Simulation summary

hexagonal Ta$_{5}$As$_{6}$ in P6$_{3}$/mcm, No. 193, on the lattice of Ta5P6; DFT (PBE); average nearest-neighbor distance: 2.546 Å; As-site bond length averaged over the 5 nearest neighbours: 2.571 Å
trigonal Ge$_{2}$VSbTe$_{5}$ in P3m1, No. 156, -0.75% biaxial strain in the (0001) plane; rev-vdW-DF2; strain component in the direction normal to (0001): 0.655 %